C2H4 adsorbed on silicon (100)-(2×1) terminated with one Cl per dimer atom (coverage 0.85 per nm², reacted: 2 of its C on 1 Si, inserted into a surface bond, and in the surface 1 Si-Si bond opened) was studied in RPBE-D3//r2SCAN+rVV10 (remark: not checked against measurements; other products may be lower), where its reactive adsorption energy from the gas (negative if exothermic) equals -0.13 eV.